compound & space group & case & method & remark & result \\
\hline
amorphous In-Ga-Zn-O (In:Ga:Zn = 2:2:1) & - & In atom (bonded to 6 O at 2.07 to 2.34 Å), no defects, quench #1 & LAK on r2SCAN geometries & such values missed their lab check, which had only other elements; a learned potential made the glass; the sign means little, as η is near 1 & ¹¹⁵In C_Q -160 MHz \\
4H-SiC(0001), with one OH on each top Si atom, after replacing 6.1 OH per nm² by Cl & - & reaction OH(surface) + 1/2 Cl2(g) → Cl(surface) + 1/2 O2(g) + 1/2 H2(g), 0.98 nm² cell & rev-vdW-DF2//r2SCAN+rVV10 & r2SCAN+rVV10 missed its lab check on metals; on the hexagonally stacked one of this polytype's two terraces; the starting surface has a lower form & mean energy of reaction for building up this coverage from zero 2.01 eV \\
gas-phase dissociative electron attachment e⁻ + Ga(allyl)Me → Ga(allyl) + CH3⁻ & - & - & r2SCAN-D4//ωB97X-D3(BJ) & not checked against measurements & 0 K thermochemical threshold energy 1.24 eV \\
zinc telluride & F-43m, No. 216 & 90° Shockley partial, Burgers vector 1/6⟨112⟩, line along ⟨110⟩, glide plane (111), core structure: glide set, unreconstructed, dipole array with cores 20 Å apart & r²SCAN & the same calculation in HSE06 missed its lab check & highest occupied level relative to the bulk VBM, over both cores (bulk band gap 1.8 eV) 1.13 eV; lowest unoccupied level relative to the bulk VBM (over both cores, bulk band gap 1.8 eV) 1.54 eV \\
free-standing (110) slab of tetragonal (P42/nmc) HfO$_{2}$ with 5 cation layers & - & indexing cell: 3.6 × 3.6 × 5.2 Å, adsorbates: none, symmetry: constrained & one-shot HSE06 on r2SCAN+rVV10 orbitals and geometries & not checked against measurements & relative energy of the parent bulk polymorph, referenced to bulk monoclinic P21/c 155.5 meV per cation \\
bare (-111) surface of monoclinic ZrO$_{2}$ & - & surface O atom (bonded to 2 Zr, and to Hf of the adsorbate; 0.1 Å above the adsorbate-free surface's top heavy atom) beside intact adsorbed Hf(NMe2)4, adsorbed at an areal density of 0.75/nm² & r2SCAN+rVV10 & - & distance from O to its nearest bonded Zr neighbour 2.07 Å; max. O-Zr bond distance 2.18 Å; interatomic distance of the O-Hf bond (substrate to adsorbate) 2.18 Å \\
zirconium nitride & Fm-3m, No. 225 & randomly placed Si atoms on Zr sites, defect-to-lattice-site ratio 2.9:100, corresponding to 6% of the zirconium positions & GGA-PBEsol & - & typical spacing from one silicon atom to the closest other silicon atom 4.88 Å; typical interatomic distance from silicon to the closest zirconium atom 3.12 Å; typical interatomic distance from silicon to the closest nitrogen atom 1.91 Å; typical spacing from one zirconium atom to the closest other zirconium atom 3.18 Å; typical interatomic distance from zirconium to the closest nitrogen atom 2.25 Å; typical spacing from one nitrogen atom to the closest other nitrogen atom 3.18 Å \\
cyclo-C(CH$_{2}$CH$_{3}$)CH$_{2}$CH$_{2}$CHCHCH_ads at the Ru(10-11) surface & - & - & rev-vdW-DF2 & this method missed its lab check on binding energies & Gibbs adsorption energy within the harmonic approximation at 200 °C and 10 Pa -1.51 eV; Gibbs adsorption energy within the harmonic approximation at 300 °C and 10 Pa -1.21 eV; Gibbs adsorption energy within the harmonic approximation at 400 °C and 10 Pa -0.91 eV \\
InGaZnO$_{4}$ in a low-density amorphous state at 5.53 g/cm³ & - & Zn atom (bonded to 4 O; 2.80 Å from the defect) at an O vacancy holding two H (charge 0; as two H on metals; the missing O was bonded to 4 In; nearest metals In at 2.1 Å, In at 2.3 Å, In at 2.3 Å, In at 2.5 Å and Zn at 3.5 Å) & r²SCAN & such values missed their lab check; a learned potential made the glass; the structure isn't a minimum in HSE06 & ⁶⁷Zn quadrupolar coupling constant C_Q 11.8 MHz; EFG asymmetry parameter η 0.68 \\
non-polar orthorhombic (Pbcn) Hf0.5Zr0.5O2 with Sn on 6.25% of the cation sites and uncompensated vacancies on 1.56% of the O sites & - & stress-free, one quasi-random Hf15Zr15Sn2O63 cell & r2SCAN+rVV10 & not checked against measurements & shortest edge length of the pseudo-cubic unit cell 4.957 Å; middle pseudocubic lattice parameter 5.191 Å; longest pseudocubic lattice constant 5.662 Å \\
alpha-tellurium dioxide & - & substitutional chromium on the tellurium site & HSE & this method missed its lab check on levels & 0–0 transition energy for hole capture starting from charge state -2 2.86 eV; E$_{rel}$ (h⁺ capture at q = -2) 1.36 eV; average phonon energy for hole capture in charge state -2 57 meV; lower bound on the Huang–Rhys factor S for hole capture in charge state -2 23.7; classical activation barrier to radiationless hole capture at a centre of charge -2 0.42 eV; free-to-bound emission peak (radiative hole capture, initial q = -2) 1.51 eV \\
nitrogen incorporated in place of oxygen in an amorphous In-Ga-O network (In-to-Ga ratio of 3 to 1) & - & site: O, original coordination: 2 Ga (1.84, 1.88 Å) + 1 In (2.18 Å), Fermi level: CBM, reference states: ½N$_{2}$ and ½O$_{2}$ & r²SCAN & a learned potential made the glass; not checked against measurements, and a related check on crystals missed; a single hole may be bound too weakly; one site in one model & energy of formation for charge state 0 4.72 eV \\
Ag 3-atom cluster supported on TiN(111) with a complete O layer occupying the next layer of N sites & - & most stable of the structures adsorbed flat & r2SCAN+rVV10 & an idealized termination & smallest Ag-Ag separation within the cluster 2.68 Å; distance to the nearest surface O atom 2.53 Å; overall charge state of the cluster from Bader charge analysis 0.87 e; total Hirshfeld spin moment of the cluster 0.0 Bohr magnetons; adhesion energy relative to the free cluster frozen in its supported geometry (positive = bound) 2.53 eV \\
BP & F-43m & antiphase boundary on (110) & HSE06 on r2SCAN geometries & not checked against measurements & fault energy per unit area 581 mJ/m² \\
wurtzite AlN with Ca on 16.7% of the cation sites and Si on 16.7% of the cation sites & - & (0001) film at +1% biaxial strain, one quasi-random Al32Ca8Si8N48 cell & DFT-LDA & the same calculation in r2SCAN+rVV10 missed its lab check & electronic dielectric constant in the basal plane 4.84; out-of-plane optical dielectric constant (parallel to c) 4.95 \\
gaseous Sn(vinyl) & - & name: vinyltin & ωB97M-V//ωB97X-D3(BJ) & - & proportion of Sn 5p character in the vertically ionised molecular orbital 96 %; hole-orbital RMS radius (vertical ionisation) 1.9 Å \\